| Compound | System | Functional | Remark | Initial-state chemical shift of the In 1s binding energy from its mean in the defect-free film [eV] | In 1s binding energy shift in the initial-state approximation, relative to the same atom without the defect [eV] |
|---|---|---|---|---|---|
| InGaZnO$_{4}$ in a low-density amorphous state at 5.53 g/cm³ | In atom (bonded to 5 O; 3.78 Å from the defect) at an O vacancy (charge +2; the missing O was bonded to 2 Ga and 1 Zn; nearest metals Ga at 1.8 Å, Zn at 2.0 Å, Ga at 2.1 Å, Ga at 3.3 Å and Ga at 3.7 Å) | DFT (r2SCAN) | not checked against measurements; a learned potential made the glass; without the cell's charged background, about 0.2 eV higher per unit of positive charge; with the core hole its sign may differ | -0.08 | 0.19 |